First-principles data

crystal; case; functional; remark; result
bare Ru(0001); band of the up-and-down vibration of H bonded to three Ru (one mode per cell) at the reacting site after the step RuCp2 → C10H9Ru* + H* (RuCp2 dissociates at a C-H bond of a ring), 1.0 nm² cell; r²SCAN+rVV10; "not checked against measurements; the product may have lower forms"; infrared band strength per cell for out-of-plane polarisation 0.0 km/mol
α-cristobalite SiO2(101) with 4.9 single silanols per nm²; "reaction O-AlMe(OiPr)* + N2H4 → O-Al(OiPr)(NHNH2)* + CH4 (co-reactant's ligand exchange; following O-H* + AlMe2(OiPr) → O-AlMe(OiPr)* + CH4; the grafted Al is bonded to one O and one OH of the surface), 1.63 nm² cell"; r²SCAN+rVV10; this method missed its lab check on barriers; "E_act (adsorbed reactants → TS) 1.48 eV; energy of the transition state with respect to the infinitely separated reactants 0.47 eV; E_a,rev (from adsorbed products) 1.34 eV"
gaseous Co(allyl)(CO); name: (allyl)(carbonyl)cobalt; binary-encounter-Bethe (BEB) theory on Hartree-Fock orbitals with an ωB97M-V threshold; "not checked against measurements; its ionization threshold is unsure"; "⟨σ_ion v⟩ for Maxwellian electrons at kT_e = 2 eV 8.7e-16 m³/s; ⟨σ_ion v⟩ for Maxwellian electrons at kT_e = 3 eV 4.3e-15 m³/s; ⟨σ_ion v⟩ for Maxwellian electrons at kT_e = 5 eV 2e-14 m³/s"
perovskite KTaO3 with 4 Ta replaced by Nb in a supercell of 8 formula units; one SQS, stress-free, space group Cc, pseudocubic axes a ≤ b ≤ c, single domain at 0 K and fixed strain; DFT (LDA); "the same calculation in r2SCAN+rVV10 missed its lab check; the cell is polar, so this may be a frozen ferroelectric's response; the soft mode is very sensitive to the pseudopotentials"; "orientationally averaged static dielectric constant 202; static dielectric constant ε_0 in the a direction 186; static dielectric constant along b 209; static permittivity parallel to the c axis 209"
amorphous indium zinc oxide with an atomic In:Zn ratio of 2:1; "O atom (bonded to 2 In and 2 Zn; 2.98 Å from the defect) at interstitial H (charge -1; as a hydroxyl; nearest metals Zn at 2.4 Å, In at 2.6 Å, In at 2.7 Å, Zn at 2.8 Å and In at 2.9 Å)"; LAK on r²SCAN geometries; "such values missed their lab check; a learned potential made the glass; it may ionize in a larger cell; metals trap two of the electrons, and in HSE06 such forms are almost never as stable as charge +1; includes a lasting rearrangement of the glass"; C_Q (e²qQ/h) of ¹⁷O 1.48 MHz
short-circuited Ag(001)/PbZr0.5Ti0.5O3(001)/Ag(001) capacitor with a tetragonal P4mm film; 16 cation planes thick, ending in (Zr,Ti)O2 below and PbO above, ordered alloy, fcc Ag strained to fit the film, single domain, polarized toward the top interface, planes counted from the interface that the polarization points away from; r²SCAN+rVV10; not checked against measurements; "mean cation Bader charge q_Bader in cation plane 1 2.40 e; mean cation Bader charge q_Bader in cation plane 2 1.41 e; mean cation Bader charge q_Bader in cation plane 3 2.46 e; mean cation Bader charge q_Bader in cation plane 4 1.40 e; mean cation Bader charge q_Bader in cation plane 5 2.46 e; mean cation Bader charge q_Bader in cation plane 6 1.40 e"
fluorinated rutile SnO2(110) slab with 4.7 singly coordinated and 4.7 bridge-bonded F atoms per nm² of surface; "surface F atom (bonded to Mo of the adsorbate; 0.9 Å above the adsorbate-free surface's top heavy atom) beside reacted MoO2Cl2 (turned into Cl2FMoO2 (with F from the slab, on F and Sn)), at a coverage of 0.78/nm²"; HSE06 ΔSCF on r²SCAN+rVV10 geometries; "its lab check passed, but had no case like this; other products may be lower"; BE(F 1s) relative to E_vac of the surface prior to adsorption (single-line experimental calibration) 690.69 eV
reaction Ir(hfac)(CO)2* → Ir(CO)2* + hfac* on Ir(111) precovered with 4.3 C2H5 per nm²; 1.61 nm² cell, hfac: hexafluoroacetylacetonate; harmonic transition-state theory on RPBE//rev-vdW-DF2; "the barrier may be too high, as the path starts above the reactants' lowest state; may be too fast, as any rise to the separated fragments isn't counted; the reactant is unbound in this method, so this means little"; "log10 k_fwd (s⁻¹) at 200 °C -19.5; log10 k_fwd (s⁻¹) at 300 °C -14.0; log10 k_fwd (s⁻¹) at 400 °C -10.1"